{"formula": "wurtzite AlN", "sg": "P63mc", "case": "Os on Al's site, charge -2, spin 3/2, about C3v symmetry, nucleus: N with 4 Al at 1.87 to 1.91 Å, 3.51 Å from the atom with the most spin, mean of 6 alike", "xc": "r²SCAN on HSE06 geometries", "¹⁴N NQCC [MHz]": -0.10, "net unpaired spin inside the atomic Voronoi polyhedron [electrons]": 0.021}
{"formula": "hexagonal gallium(III) nitride", "case": "complex of Ga-site Li and Ga-site Sn (LiGa–SnGa), charge 0, spin 1/2, about C1 symmetry, nucleus: N with 4 Ga at 1.95 Å, 2.99 Å from the atom with the most spin", "xc": "r²SCAN on HSE06 geometries", "¹⁴N NQCC [MHz]": 0.22, "net unpaired spin inside the atomic Voronoi polyhedron [electrons]": 0.053}
{"formula": "β-silicon nitride", "case": "complex of Si-site C and Si-site Mg (CSi–MgSi), charge -1, spin 1/2, about C1 symmetry, nucleus: N with 2 Si at 1.68 Å and 1 Mg at 1.97 Å, 2.59 Å from the atom with the most spin", "xc": "r²SCAN on HSE06 geometries", "¹⁴N NQCC [MHz]": -1.97, "net unpaired spin inside the atomic Voronoi polyhedron [electrons]": 0.256}
{"formula": "cubic boron nitride (BN)", "sg": "F-43m", "case": "complex of B-site C and B-site C (CB–CB), charge +1, spin 1/2, about Cs symmetry, nucleus: N with 1 C at 1.42 Å and 2 B at 1.53 Å, 2.09 Å from the atom with the most spin", "xc": "DD-PBE0 on HSE06 geometries", "remark": "the sign means little, as η is near 1", "¹⁴N NQCC [MHz]": 3.45}